Calculated properties

When the (010) Sc₂MnFeCGe₂ surface (space group Cm) (5.5 Å film) is calculated with BLYP, the electronic DOS in a window of about ±0.2 eV centered on the Fermi energy is 0.751 states/eV per atom, the DOS spin polarization near EF is 3.71 % and the highest spin magnetic moment among all atomic sites is 2.150 Bohr magnetons. When La₂Au₂CuPt₃ (space group Cm) is calculated with r2SCAN meta-GGA, the electronic DOS in a window of about ±0.4 eV centered on the Fermi energy is 0.368 states/eV per atom and the mixing energy relative to LaAuCu₂ and LaAuPt₂ in the Cmcm structure is -66.42 meV/atom. When the (110) WCu₄Al₃ surface (space group P4/mmm) (9.7 Å film) is calculated with r2SCAN+SOC, the computed electronic band gap is 0.0 eV. We ran r2SCAN meta-GGA on the (110) surface plane of neptunium(IV) oxide (NpO₂) (space group Fm3̄m) (3.8 Å film) and found that its E_vac − E_CBM is 3.4 eV. When a neutral native Mg interstitial (Mgᵢ) in Ca₂MgNi₄Sb₃ (space group P4̄m2) (30-atom cell, from the pure elements) is calculated with r2SCAN+rVV10 (remark: doubtful: it includes the strain energy of another functional's geometry), the formation energy E_f is 2.0 eV. We ran DFT (PBEsol) on the (010) MgAgCl₃ surface (space group P2₁/m) (13.0 Å film) and found that its E_vac − E_CBM is 3.7 eV. We ran r2SCAN meta-GGA on neutral antisite La on the Ga sublattice (LaGa) in rhombohedral lanthanum gallate (space group R3̄c) (30-atom cell) and found that its mean radial shift ⟨Δr⟩ of the defect's first neighbours (negative if inward) is 0.229 angstrom and its maximum host-atom displacement is 0.663 angstrom. When the (11-20) surface of InAlSbAs (space group P3m1) (13.0 Å film) is calculated with HISS, the computed minimum direct band gap is 1.648 eV. When the (101) RhPt₅Pd₄ surface (space group P4/mmm) (10.9 Å film) is calculated with r2SCAN meta-GGA, the vacuum work function is 5.0 eV. We ran DFT (PBEsol) on a substitutional Re impurity at the Nb site (ReNb) in A15 niobium-germanium (1 in 24) and found that its electronic DOS in a window of about ±0.4 eV centered on the Fermi energy is 1.014 states/eV per atom. We ran DFT (PBEsol) on BaCoF6 (space group R-3m) and found that its computed energy gap between occupied and unoccupied states is 0.077 eV. When CrTiZrN3 (space group I4mm) is calculated with DFT (PBEsol), the lowest Γ-point phonon frequency excluding acoustic modes (imaginary reported as negative) is 161.1 cm⁻¹.